Calculated properties

## Ca₅Au₂Cd (I4/mcm, tetragonal)
r²SCAN results
occupation n_5d per Au atom: 9.9
occupied Au 5d band center relative to the Fermi level: -4.92 eV
occupation n_4d per Cd atom: 10
occupied Cd 4d band center relative to the Fermi level: -8.89 eV

## SrGe₂As₂ (P4₂mc, tetragonal)
r2SCAN+rVV10 results
hole eff. mass (ab plane): 0.28 m0
effective hole mass along the crystallographic c axis: 0.29 m0